Calculated properties

crystal; space group; case; functional; remark; result
Y6Zn3SiGe2; C2/m; -; r2SCAN; -; ΔEf -0.58 eV/atom
Ag₂Al; P4/nmm; (101) surface plane, 11.1-Å-thick slab; r²SCAN+rVV10; -; mean density of states in a window of roughly ±0.2 eV centred on EF 0.345 states/eV per atom
NpCu₂Ge₂; I4/mmm; (100) surface plane, 8.0-Å-thick slab; PBEsol; -; work function 4.03 eV
Zr₃Ta₂C₅; C2/m; (100) surface plane, 18.7-Å-thick slab; HSE06; -; calculated E_gap 0.00 eV
YHBrI; P6₃mc; S_Br center, on 1 of 8 sublattice sites; r²SCAN+D3(BJ)-ATM; doubtful: the moment doesn't fit the electron count, so bands are partly filled on this k-mesh; "calculated width of the largest electronic gap close to EF 3.351 eV; calculated gap between the highest occupied and lowest unoccupied levels 0.000 eV"
W₂MoVO₈; Cmm2; (010) surface plane, 10.2-Å-thick slab; PBEsol; -; "mean density of states in a window of roughly ±0.2 eV centred on EF 0.404 states/eV per atom; spin polarisation in the vicinity of the Fermi level 6.80 %; maximum site-projected spin moment 0.649 μ_B"
Mg₂CdZn₅O₈; Pm; -; r2SCAN; -; V/N 12.4 Å^3/atom
TiCo5Al4; P4/mmm; neutral Al-on-Ti antisite, 40-atom cell; r2SCAN; doubtful; spin polarisation in the vicinity of the Fermi level 38.09 %
Cd₆Hg₂PS₇; Cmm2; middle dopant pair; r2SCAN; -; minimum distance between the two phosphorus atoms 5.816 Å
ordered Ta₁.₂₅Nb₀.₇₅N₃; Pm; -; r²SCAN+SOC; doubtful: it includes the strain energy of another functional's geometry; energy of mixing ΔE_mix (reference states: Ta₂N₃ and Nb₂N₃, both in space group Pnma) -7.696 meV/atom
TiTa₂Nb₅; I4/mmm; vanadium on the Ti site, on 1 of 4 sublattice sites; HSE06; -; mean density of states in a window of roughly ±0.4 eV centred on EF 1.224 states/eV per atom
Sc₂HfP₂; P4/mbm; (100) surface plane, 13.8-Å-thick slab; HSE12; -; work function 3.92 eV
Ta6MoC7; C2/m; neutral Ta vacancy (site 1 of 3), 42-atom cell; HSE12+SOC; -; mean density of states in a window of roughly ±0.4 eV centred on EF 0.210 states/eV per atom
MgHgZn₂Te₄; P3m1; neutral Zn_Hg center, 32-atom simulation cell, with respect to the elemental phases; HSE06; doubtful: it includes the strain energy of another functional's geometry; defect formation energy -0.76 eV
Pt₄In; -; (100)-oriented film, approx. thickness: 9 Å, orientation: {310} (parent cubic basis), substitution: Pd for outermost Pt; PBEsol+DMFT; -; "largest long-lived d-shell local moment in the paramagnetic state 0.042 μ_B; largest instantaneous d-shell magnetic moment 0.698 μ_B; effective mass enhancement 1.010"
Cd₂HgZn₃S₆; P3m1; Ga_Zn center (site 1 of 3), on 1 of 12 sublattice sites; HSE06; doubtful; "total magnetic moment per cell 0.000 μ_B; maximum site-projected spin moment 0.000 μ_B"
Y₂Pd₂Au; P4/mbm; -; r2SCAN; -; V/N 21.1 Å^3/atom
Cd2Zn3S2Te3; Cm; -; HSE06; -; "calculated width of the largest electronic gap close to EF 0.961 eV; calculated gap between the highest occupied and lowest unoccupied levels 0.961 eV"
Fe₈Al₇Pt; I4/mmm; two solute atoms near each other; MACE-MPA-0 (machine-learned potential); doubtful: the cells may differ in a second way, such as a distortion that only some of them made, so their differences needn't come from the stated change; pairwise interaction energy ΔE_int (positive = repulsive) -0.784 eV
In4GaTe5; Immm; (001) surface, 10.8 Å film; HISS; -; mean density of states in a window of roughly ±0.2 eV centred on EF 0.323 states/eV per atom
SrMg₄AgZn₂; R-3m; Cd_Ag center, on 1 of 4 sublattice sites; r2SCAN; -; "a-axis lattice constant 4.668 Å; c-axis length 29.42 Å; ⟨dNN⟩ (dopant site, 8-fold coordination) 2.884 Å; relative change in volume per atom 0.716 %"
MgZnBiSbN₄; Pc; -; HSE06; -; calculated E_gap 1.55 eV
CdInGaO₄; Cm; Ag_Cd center, on 1 of 4 sublattice sites; PBEsol+U; -; "total magnetic moment per cell 0.938 μ_B; maximum site-projected spin moment 0.379 μ_B"
SrCuP; P-6m2; La_Sr center, on 1 of 8 sublattice sites; HSE06; -; mean density of states in a window of roughly ±0.4 eV centred on EF 0.211 states/eV per atom
CsScS₂; R3m; (11-20) surface plane, 5.7-Å-thick slab; HISS; -; E_vac − E_VBM 4.68 eV
YZrGe; P4/nmm; (100) surface plane, 8.3-Å-thick slab; HSE06; doubtful: it includes the strain energy of another functional's geometry; surface formation energy 1.58 J/m^2
FeNiB; Pnma; -; PBEsol; -; bulk modulus K 268 GPa
Ta₈Pt; I4/mmm; (100) surface plane, 4.8-Å-thick slab; optB88-vdW; -; mean density of states in a window of roughly ±0.2 eV centred on EF 1.143 states/eV per atom
AuSn; Pnma; (001) surface plane, 11.1-Å-thick slab; HSE06; -; mean density of states in a window of roughly ±0.4 eV centred on EF 0.410 states/eV per atom
pentamagnesium digallide (Mg₅Ga₂); C2/c; (001) surface plane, 9.1-Å-thick slab; LDA; -; mean density of states in a window of roughly ±0.2 eV centred on EF 0.372 states/eV per atom
Pt₃Sb₂; Ibam; (110) surface plane, 11.1-Å-thick slab; r2SCAN; -; surface formation energy 1.38 J/m^2
AuAl; I4/mcm; Ni_Al center, on 1 of 16 sublattice sites; PBEsol; -; substitutional energy 1.33 eV